When ordered Mg<sub>0.25</sub>Hg<sub>0.75</sub>S (P-43m, cubic) is calculated with r2SCAN+rVV10 (remark: without LO-TO splitting), the highest zone-center phonon is 338 cm⁻¹.
When BeLiP (P4/nmm, tetragonal) is calculated with HSE06 + SOC, the undoped Seebeck coefficient with scattering by density of states (900 K) is -811 μV/K.
When wurtzite MgS (P63mc) is calculated with r²SCAN, the elastic constant (C11) is 90.7 GPa, the elastic constant (C12) is 49.9 GPa, the elastic constant (C13) is 42.8 GPa, the elastic constant (C33) is 87.5 GPa and the elastic constant (C44) is 20.0 GPa.
We ran HSE06 + SOC on electrons as charge carriers in Al<sub>3</sub>Sr<sub>3</sub>N<sub>5</sub> (P-1, triclinic) and found that its Seebeck coefficient at 300 K (doping 1e+18 per cm³) is -352 μV/K, its Seebeck coefficient at 300 K (doping 1e+19 per cm³) is -167 μV/K and its Seebeck coefficient at 300 K (doping 1e+20 per cm³) is -49 μV/K.